Calculated properties

compound & space group & case & method & remark & result \\
\hline
Ge & Fd-3m & interstitial Ni at the 30° Shockley partial, Burgers vector 1/6⟨112⟩, line along ⟨110⟩, glide plane (111), core structure: glide set, with its core atoms paired along the line, one defect per 16.1 Å of line & dielectric-dependent r²SCAN hybrid on r²SCAN geometries & the same calculation in r2SCAN missed its lab check in Si; an electronic state is unsure & defect–dislocation interaction energy at defect charge q = 0, with attraction counted as positive 0.57 eV \\
cubic GaAs (gallium arsenide) & F-43m & Be_i at the As-terminated core of the 30° Shockley partial, Burgers vector 1/6⟨112⟩, line along ⟨110⟩, glide plane (111), core structure: glide set, with its core atoms paired along the line, one defect per 16.0 Å of line & dielectric-dependent r²SCAN hybrid on r²SCAN geometries & the same calculation in r2SCAN missed its lab check in Si & binding energy to the dislocation (positive = attractive) for a mid-gap Fermi level, charge state 0 at the core and +2 in the bulk 2.05 eV \\
hexagonal SiC (silicon carbide) & P6_3mc & substitutional Sc on the Si site at the C core of the basal 90° Shockley partial dislocation, 4H polytype, Burgers vector 1/3⟨1-100⟩, line along ⟨11-20⟩, glide plane (0001), core structure: glide set, with the single-period reconstruction, one defect per 12.3 Å of line & DFT (r2SCAN) & this method missed its lab check in Si & E_b to the dislocation (E_b > 0 attractive), E_F − E_VBM = 0.51 eV 1.64 eV; E_b to the dislocation (E_b > 0 attractive), E_F − E_VBM = 2.07 eV 1.17 eV \\
cubic Si (silicon) & Fd-3m & Zr substituting for Si at the 30° Shockley partial, Burgers vector 1/6⟨112⟩, line along ⟨110⟩, glide plane (111), core structure: glide set, with its core atoms paired along the line, one defect per 15.4 Å of line & DFT (r2SCAN) & this method missed its lab check & E_b to the dislocation (E_b > 0 attractive), E_F − E_VBM = 0.14 eV 1.14 eV; E_b to the dislocation (E_b > 0 attractive), E_F − E_VBM = 0.73 eV 1.14 eV \\
hexagonal GaN (gallium nitride) & P6_3mc & Na substituting for Ga at an a-type threading edge dislocation (TED), Burgers vector 1/3⟨11-20⟩, line along [0001], glide plane (1-100), core structure: 5/7 ring, one defect per 10.4 Å of line & dielectric-dependent r²SCAN hybrid on r²SCAN geometries & the same calculation in r2SCAN missed its lab check in Si & binding energy of the defect to the dislocation, positive for attraction, Fermi level 51% of the way from VBM to CBM, charge state +1 at the core vs -2 in the bulk 2.43 eV \\
ZnO & P63mc & Na on Zn's site at the threading edge (a-type) dislocation, Burgers vector 1/3⟨11-20⟩, line along [0001], glide plane (1-100), core structure: 8 ring, one defect per 10.4 Å of line & DFT (r2SCAN) & this method missed its lab check in Si & defect–dislocation interaction energy at defect charge q = -1, with attraction counted as positive 0.90 eV \\
cubic AlAs (aluminum arsenide) & F-43m & As_Al substitutional defect at a 90° Shockley partial with Al core, Burgers vector 1/6⟨112⟩, line along ⟨110⟩, glide plane (111), core structure: glide set, with the double-period reconstruction, one defect per 16.1 Å of line & dielectric-dependent r²SCAN hybrid on r²SCAN geometries & the same calculation in r2SCAN missed its lab check in Si; includes the potential of a charged line, which depends on the cell & binding energy to the dislocation (positive = attractive) for a mid-gap Fermi level, charge state +2 at the core and +1 in the bulk 2.13 eV \\
cubic InP (indium phosphide) & F-43m & Mn dopant on the In sublattice at the P-core Lomer dislocation (pure edge), Burgers vector 1/2⟨110⟩, line along ⟨110⟩, glide plane (001), core structure: 5/7 ring, one defect per 16.7 Å of line & DFT (r2SCAN) & this method missed its lab check in Si; includes the potential of a charged line, which depends on the cell; the crystal between the cell's cores is strongly sheared & E_b to the dislocation (E_b > 0 attractive), E_F − E_VBM = 0.37 eV 0.44 eV; E_b to the dislocation (E_b > 0 attractive), E_F − E_VBM = 0.61 eV 0.44 eV \\
Ta & Im-3m & Cr on Ta's site at the 1/2⟨111⟩ 71° mixed dislocation, Burgers vector 1/2⟨111⟩, line along ⟨111⟩, glide plane (110), one defect per 8.5 Å of line & r²SCAN on PBEsol geometries & this method missed its lab check & defect–dislocation interaction energy, with attraction counted as positive 0.67 eV \\
hexagonal AlN (aluminum nitride) & P6_3mc & Se replacing N at a mixed edge–screw threading dislocation with an a+c Burgers vector, Burgers vector 1/3⟨11-23⟩, line along [0001], glide plane (1-100), lowest core structure found, one defect per 10.0 Å of line & dielectric-dependent r²SCAN hybrid on r²SCAN geometries & the same calculation in r2SCAN missed its lab check in Si; the core shifts or is rebuilt, so it depends on the defects' spacing; may not be converged with the cell's size & binding energy to the dislocation (positive = attractive) for a mid-gap Fermi level, charge state 0 at the core and +1 in the bulk 3.70 eV \\
GaP & F-43m & interstitial Li at the perfect screw dislocation, Burgers vector 1/2⟨110⟩, line along ⟨110⟩, core structure: glide set, reconstructed with a double period, one defect per 15.4 Å of line & HSE06 on r²SCAN geometries & the same calculation in r2SCAN missed its lab check in Si & binding energy to the dislocation (positive = attractive) for a mid-gap Fermi level, charge state -1 at the core and +1 in the bulk 0.59 eV; defect–dislocation interaction energy at defect charge q = +1, with attraction counted as positive 0.52 eV \\
cubic C (carbon) & Fd-3m & W replacing C at the 90° Lomer dislocation, Burgers vector 1/2⟨110⟩, line along ⟨110⟩, glide plane (001), core structure: 5/7 ring, one defect per 10.1 Å of line & DFT (r2SCAN) & this method missed its lab check in Si; the crystal between the cell's cores is strongly sheared & E_b to the dislocation (E_b > 0 attractive), E_F − E_VBM = 0.05 eV 8.05 eV; E_b to the dislocation (E_b > 0 attractive), E_F − E_VBM = 3.5 eV 9.46 eV \\